Calculated properties

Y5Mg4Al (space group P4/mmm, #123) by r2SCAN meta-GGA → magnetisation 0.039 T, spin polarisation at Fermi level 7 %